compound & space group & case & method & remark & result & expt. \\
\hline
PdTiZrSi₃ & Amm2 & - & r2SCAN & - & calculated band-gap energy 0.0 eV & - \\
V3O4 & Fd-3m & - & LDA & not the ground state & magnetic moment per atom 0.2 μB/atom & - \\
Zn₃Hg₃Sn₂S₈ & P3m1 & - & PET-OMAD-S (machine-learned potential) & - & cell volume per atom 24 Å³/atom & - \\
TiHf₂SiO₈ & I4̄m2 & +2% biaxial strain in the (001) plane & LDA & - & unit-cell parameter a 6.750 Å; lattice constant c 6.036 Å; ρ 6.774 g/cc; average nearest-neighbour interatomic distance 1.783 Å; shortest Ti–neighbor distance in the first coordination shell 1.781 Å; largest Ti–ligand distance in the first coordination shell 1.781 Å & - \\
Co₃RuSi₈ & Cmmm & - & PET-OMat-S (machine-learned potential) & - & formation energy per atom -0.4 eV/atom & - \\
ordered Mg₀.₅Zn₀.₅O & Pmma & - & HSE06@PBE & - & calculated band-gap energy 3.3 eV & Mg0.5Zn0.5O (alloy): band gap = 4.5 eV (film, metastable solid solution) \\
GaZrSrSb & Amm2 & -2% uniaxial strain along [100] & PBE & - & largest Zr–ligand distance in the first coordination shell 2.965 Å; average strain perpendicular to the loading direction 1.084 % & - \\
InNiPd & P4/nmm & - & PBEsol & - & cell volume per atom 16 Å³/atom & - \\
AlTh & Cmcm & +3.6% uniaxial strain along [100], other dimensions held & r2SCAN & - & DOS within ~0.2 eV of EF 0.951 states/eV per atom; Fermi velocity averaged over the Fermi surface 3.547 10⁵ m/s; strain energy per atom 10.90 meV per atom; uniaxial stress (+ tensile, − compressive) 3.705 GPa & - \\
SnNiCoS₄ & Cm & - & r2SCAN & doubtful: it includes the strain energy of another functional's geometry & formation energy per atom -0.4 eV/atom & - \\
PdCo & P6̄m2 & on the lattice of CoAg & PBEsol & - & average nearest-neighbour interatomic distance 2.665 Å; mean Pd-site bond distance (CN = 12) 2.691 Å & - \\
ordered Cd₀.₅Hg₀.₅Br₂ & - & freestanding sheet & PBEsol & - & calculated minimum direct band gap 2.124 eV & - \\
SnAuLi₂ & F4̄3m & on the lattice of Li2AuGe & PBE & - & lowest q = 0 optical phonon frequency ν_opt (minus sign if imaginary) 153.2 1/cm & - \\
AlCrB₃ & Cm & -1% biaxial strain in the (001) plane & MACE-MPA-0 (machine-learned potential) & - & strain energy per atom 2.731 meV per atom; average in-plane stress (tensile positive) -4.971 GPa & - \\
Te3SeO12 & P4/m & at 2.5 GPa & PBEsol & - & calculated band-gap energy 0.0 eV & - \\
CrMo₂Sc & P2/m & - & PBEsol & - & unit-cell parameter a 2.748 Å; b 4.308 Å; lattice constant c 5.214 Å; ρ 7.887 g/cc; average nearest-neighbour interatomic distance 2.645 Å; conventional unit cell angle β 99.92 ° & - \\
YLaO₃ & P3m1 & -2.4% biaxial strain in the (11-20) plane & PBE & - & strain energy per atom 8.704 meV per atom; average in-plane stress (tensile positive) -3.769 GPa & - \\
SnNbO₄ & Cmmm & - & SevenNet-0 (machine-learned potential) & - & formation energy per atom -2.0 eV/atom & - \\
GePb₅C₅Sn & Cm & +3% biaxial strain in the (001) plane & PBEsol & - & strain energy per atom 18.91 meV per atom; average in-plane stress (tensile positive) 4.919 GPa & - \\
NiMn₃Ge₂O₈ & Imma & - & PBE+U & - & highest spin magnetic moment among all atomic sites 4.620 Bohr magnetons & - \\
hexagonal ZnS & - & - & PBEsol & - & ρ 4.199 g/cc; average nearest-neighbour interatomic distance 2.321 Å; unit-cell parameter a 3.785 Å; lattice constant c 6.211 Å; mean Zn-site bond distance (CN = 4) 2.322 Å & density = 4.09 g/cm³ (wurtzite 2H, X-ray density), a = 3.814, c = 6.258 Å (hexagonal) \\
tetragonal PbTiO3 & P4mm & - & GW (G₀W₀@PBE) & - & calculated band-gap energy 3.6 eV & - \\
wurtzite CdS & - & +1.2% biaxial strain in the (11-20) plane & PBEsol & - & calculated band-gap energy 1.0 eV & unstrained CdS (P63mc): band gap = 2.42 eV (bulk) \\
half-Heusler BiPdY & - & - & SevenNet-0 (machine-learned potential) & - & formation energy per atom -0.9 eV/atom & - \\